First-principles data

Q: What does GGA-PBEsol give for YMg3Ca2 [P4/mmm]?
A: The theoretical band gap is 0.00 eV.

Task: estimate the r²SCAN result for a (1 0 0) slab of In2Ti5Sb [I4/mmm] (6.2 Å film).
Answer: surface energy 1.47 J/m2

Q: What does HSE give for Ni15Fe4Mn [P4/mmm]?
A: The density of states within about 0.4 eV of the Fermi level is 0.160 states/eV per atom, the spin polarisation near the Fermi level is 21.34 % and the largest spin moment on one atom is 3.973 μB.

Task: estimate the HSE result for the (110) surface of RhNi4 [I4/m] (4.0 Å film) (remark: doubtful: it includes the strain energy of another functional's geometry).
Answer: surface energy 1.78 J/m2

Q: What does HSE give for a neutral phosphorus vacancy in Ti4P3 [I-43d] (28-atom cell, P-rich) (remark: doubtful: it includes the strain energy of another functional's geometry)?
A: The defect formation energy is 2.86 eV.

Q: What does HSE give for a (0 0 1) slab of WZn2O4 [C2/c] (8.7 Å film) (remark: doubtful: the cells may differ in a second way, such as a distortion that only some of them made, so their differences needn't come from the stated change)?
A: The theoretical smallest direct gap is 2.772 eV.

Q: What does GGA-PBEsol give for Al2Ga2Mg [I4/mmm]?
A: The lowest optical phonon at the zone centre (negative if imaginary) is 48.25 cm⁻¹.

Task: estimate the GGA-PBEsol result for the (101) surface of MnCo3Al2 [P4/mmm] (8.0 Å film).
Answer: density of states within about 0.2 eV of the Fermi level 0.716 states/eV per atom, spin polarisation near the Fermi level 12.04 % and largest spin moment on one atom 3.030 μB

Q: What does MACE-MPA-0 (machine-learned potential) give for TaW3B4 [Cm]?
A: The transverse speed of sound in a polycrystal is 3.598 km/s and the elastic Debye temperature is 541.6 K.

Q: What does evGW0@PBEsol give for Ga2SiSe [I-42d]?
A: The theoretical band gap is 1.73 eV.

Task: estimate the BLYP result for a neutral palladium vacancy (site 4 of 5) in Pd10CaBa [Pmmm] (24-atom cell, from the pure elements) (remark: doubtful: it includes the strain energy of another functional's geometry).
Answer: defect formation energy 0.18 eV

Task: estimate the LDA (VWN) result for a two-dimensional crystal of germanium monoselenide (GeSe) [R-3m] (1 layer).
Answer: mean electron mass 0.30 m_e